Formula; Method; Result
MgSc₂S₄(110)/GaSb(110) stack; r2SCAN+rVV10; "work of separation (WoS) 0.678 J/m2; shortest distance across the interface 2.33 Å; dipole-induced potential shift at the interface -0.790 eV"
F-43m ZnS(110) on I4/mmm Ba4Sb2O(001), fit 2; r2SCAN+rVV10; "work of separation (WoS) 0.860 J/m2; shortest distance across the interface 2.46 Å; dipole-induced potential shift at the interface 1.42 eV"
Pm-3m LaSn3(100) on Fm-3m ScAs(100); r2SCAN+rVV10; "work of separation (WoS) 1.15 J/m2; shortest distance across the interface 2.88 Å; ΔΦ (film relative to the substrate) -1.05 eV"
Fe₃C(010)/LaZn(111) stack; r2SCAN+rVV10; "work of separation (WoS) 3.17 J/m2; shortest distance across the interface 2.50 Å; ΔΦ (film relative to the substrate) 0.889 eV"